Simulation summary

formula; space group; system; method; lowest optical phonon at the zone centre (negative if imaginary) [cm⁻¹]
trigonal Sc2YLi3S3Te3; #157; -0.8% biaxial strain parallel to (10-10); PET-OMAD-S (machine-learned potential); 60.96
TiPdCu; I4mm; -; PET-MAD-S 1.6 (machine-learned potential); 162.4
orthorhombic Ru3CN2; #38; at the lattice parameters of Ta3CN2; PET-OMat-S (machine-learned potential); -174.8
trigonal gallium indium arsenide (GaIn3As4); #164; +3% [1-100]/[0001] shear strain; r²SCAN; 35.52